Computed values

1. NiAs-type TiSe (space group P6_3/mmc, hexagonal), (11-20) facet, t_film = 5.0 Å: r2SCAN+SOC (remark: doubtful: it includes the strain energy of another functional's geometry) surface energy 0.93 J/m2
2. Pd13Sn2 (space group P-1, triclinic), (001) facet, t_film = 15.4 Å: PET-OMat-S (machine-learned potential) surface energy 1.46 J/m2
3. MgZr3N4 (space group I4/mmm), (100) surface, 11.3 Å film: MACE-MPA-0 (machine-learned potential) surface energy 1.34 J/m2
4. YCoAl2 (space group Cmcm, orthorhombic), (001) facet, t_film = 3.5 Å: WC (remark: doubtful: it includes the strain energy of another functional's geometry) surface energy 1.87 J/m2
5. MgZnS2 (space group Pnma, orthorhombic), (001) facet, t_film = 13.7 Å: PBEsol surface energy 0.54 J/m2
6. SrMgZnGa2 (space group I-4m2, tetragonal), (100) facet, t_film = 4.4 Å: HSE06 (remark: doubtful: it includes the strain energy of another functional's geometry) surface energy 0.82 J/m2
7. Cr4AlTe8 (space group F-43m, cubic), (001) facet, t_film = 5.5 Å: r2SCAN surface energy 0.30 J/m2
8. Cr2O3 (space group Immm, orthorhombic), (010) facet, t_film = 5.8 Å: PBEsol (remark: not the ground state) surface energy 1.24 J/m2
9. LaIr2Al2 (space group P4/nmm, tetragonal), (100) facet, t_film = 12.8 Å: MS-B86bl (remark: doubtful: it includes the strain energy of another functional's geometry) surface energy 1.61 J/m2
10. ThCr2Si2-type SrCo2Si2 (space group I4/mmm), (100) surface, 5.8 Å film: MACE-MPA-0 (machine-learned potential) surface energy 1.46 J/m2
11. VIr2 (space group I4_1/amd, tetragonal), (001) facet, t_film = 11.5 Å: r2SCAN+D3(BJ)-ATM surface energy 3.74 J/m2
12. Ba2Cu4Zn5 (space group C2/m, monoclinic), (001) facet, t_film = 18.7 Å: r2SCAN surface energy 0.77 J/m2